Calculated properties

According to a mean-field microkinetic model on optB88-vdW//rev-vdW-DF2 (worse than guessing on published processes), thermal ALD of NiSi on Ni/Si-terminated NiSi(010) (axes b < a < c) from Ni(tmeda)Cl2, then Si2Cl6, then H2 (doses: 10 Pa for 2 s then 100 Pa for 10 s then 100 Pa for 10 s, with 5 s purges, tmeda: tetramethylethylenediamine) (remark: this model missed its lab check; growth from the precursor alone may be false; the model has no sink for the precursor's carbon, so any that stays limits growth; saturation is unsure, as dense layers rebuild the surface; self-limited growth, off the film's composition; the amount may depend on the film's assumed reach) has a net Ni GPC at 300 °C of 4.0 atoms/nm², a net Si GPC at 300 °C of 1.9 atoms/nm², a net Ni GPC at 400 °C of 9.5 atoms/nm² and a net Si GPC at 400 °C of 4.8 atoms/nm².
At the level of a mean-field microkinetic model on r2SCAN+rVV10//rev-vdW-DF2 (worse than guessing on published processes), thermal ALD of Ni on Ni(111) from Ni(CH2CHCH2)2, then N2H4 (doses: 10 Pa for 2 s then 100 Pa for 10 s, with 5 s purges) (remark: this model missed its lab check; the model has no sink for the precursor's carbon, so any that stays limits growth; saturation is unsure, as dense layers rebuild the surface; unlimited, CVD-like growth from an endless supply of gas, with solid C favoured) shows a net Ni GPC at 400 °C of 4.2 atoms/nm².